Simulation summary

According to GAM, MgInBr2Cl (P4/mmm) has a V/N of 30 Å³ per atom.